First-principles data

- RbCaCl3 (P4/mbm, No. 127): vdW-DF-cx (remark: doubtful) hole eff. mass (directional harmonic avg.) 1.855 m_0
- SrHgGeSe4 (Ama2, No. 40), under 1 GPa pressure: HLE16 hole eff. mass (directional harmonic avg.) 0.864 m_0
- SiO2 (Ama2, No. 40): r²SCAN hole eff. mass (directional harmonic avg.) 4.202 m_0, median optical excitation energy 14.27 eV
- C6H4ClNO (P21): mTASK (remark: doubtful) hole eff. mass (directional harmonic avg.) 3.944 m_0
- Sr3WO6 (C2/m), +1% biaxial strain in the (010) plane: MVS hole eff. mass (directional harmonic avg.) 2.462 m_0
- CH2ClI (Pna2_1, No. 33), ε_biax = +1% in the (001) plane, all other strains zero: DFT-LDA hole eff. mass (directional harmonic avg.) 3.029 m_0
- SrHfTeO6 (P312): GGA-PBEsol (remark: doubtful) hole eff. mass (directional harmonic avg.) 5.222 m_0
- Ba2PbBi2 (Ibam): HSE (remark: doubtful: the gap is so narrow that the bands may be inverted) hole eff. mass (directional harmonic avg.) 0.255 m_0
- PSiF7 (P-1, No. 2): DFT-LDA (remark: doubtful) hole eff. mass (directional harmonic avg.) 5.340 m_0
- WSBr2I2 (P1, No. 1): MS-B86bl hole eff. mass (directional harmonic avg.) 5.702 m_0
- Sn2H4O2SSe (Pc, No. 7): r²SCAN hole eff. mass (directional harmonic avg.) 1.312 m_0
- C12H12N2Te2 (P-1), +3% uniaxial strain along [001]: r2SCAN+rVV10 hole eff. mass (directional harmonic avg.) 1.360 m_0, energy relative to the unstrained structure 0.280 meV atom⁻¹, tension-positive uniaxial stress 0.285 GPa
- AsN9 (R-3, No. 148), in the SbN9 lattice: rev-vdW-DF2 hole eff. mass (directional harmonic avg.) 2.301 m_0
- HgIn4P4Se (R3m, No. 160), in the HgIn4P4S lattice: GGA-PBEsol hole eff. mass (directional harmonic avg.) 0.119 m_0
- ordered KZr0.5Ti0.5O3 (Cm, No. 8), +1.6% [100] uniaxial strain, lateral dimensions fixed: GGA-PBEsol (remark: doubtful) hole eff. mass (directional harmonic avg.) 4.104 m_0
- FrCu3S2 (P-3m1, No. 164): r²SCAN hole eff. mass (directional harmonic avg.) 0.712 m_0, shear modulus (VRH average) 8.27 GPa, VRH Young's modulus 22.15 GPa, single-crystal elastic constant C11 40.47 GPa, single-crystal elastic constant C12 18.00 GPa